Calculated properties

- PtP₂O₆F₂ [P-3]: r2SCAN+rVV10 minimum phosphorus–oxygen bond distance d_min 1.52 Å, minimum phosphorus–fluorine bond distance d_min 1.54 Å, minimum platinum–oxygen bond distance d_min 1.99 Å
- YCuP₂ [P4/nmm]: r²SCAN minimum copper–phosphorus bond distance d_min 2.38 Å, P–P nearest-neighbor distance 2.63 Å, minimum yttrium–phosphorus bond distance d_min 2.86 Å
- Sr(OH)Br [C2/m]: r²SCAN minimum oxygen–hydrogen bond distance d_min 0.96 Å, minimum strontium–oxygen bond distance d_min 2.47 Å, minimum hydrogen–bromine bond distance d_min 2.94 Å
- Ba2CuScO4 [P4/mmm]: r²SCAN minimum copper–oxygen bond distance d_min 1.79 Å, minimum scandium–oxygen bond distance d_min 2.07 Å, minimum barium–oxygen bond distance d_min 2.77 Å
- CeYAsO₂ [I4mm]: r²SCAN minimum yttrium–oxygen bond distance d_min 2.25 Å, minimum cerium–oxygen bond distance d_min 2.27 Å, minimum cerium–arsenic bond distance d_min 3.24 Å
- SbS [P-3m1]: r2SCAN+rVV10 minimum antimony–sulfur bond distance d_min 2.67 Å, Sb–Sb nearest-neighbor distance 2.83 Å
- Bi₂In₂Te₅ [P-3m1]: r2SCAN+rVV10 minimum indium–tellurium bond distance d_min 2.88 Å, minimum bismuth–tellurium bond distance d_min 3.11 Å
- CuScHfS4 [Imma]: r²SCAN minimum copper–sulfur bond distance d_min 2.29 Å, minimum hafnium–sulfur bond distance d_min 2.53 Å, minimum scandium–sulfur bond distance d_min 2.57 Å
- K₂Cu(CO₃)₂ [Fdd2]: r²SCAN minimum carbon–oxygen bond distance d_min 1.26 Å, minimum copper–oxygen bond distance d_min 1.93 Å, minimum potassium–oxygen bond distance d_min 2.68 Å
- Hf₃SiO₈ [P-43m]: r²SCAN minimum silicon–oxygen bond distance d_min 1.67 Å, minimum hafnium–oxygen bond distance d_min 2.06 Å
- Cs₂SrP₂O₇ [C2/c]: r²SCAN minimum phosphorus–oxygen bond distance d_min 1.52 Å, minimum strontium–oxygen bond distance d_min 2.49 Å, minimum cesium–oxygen bond distance d_min 3.04 Å
- La6WO12 [R-3]: r²SCAN minimum tungsten–oxygen bond distance d_min 1.95 Å, minimum lanthanum–oxygen bond distance d_min 2.33 Å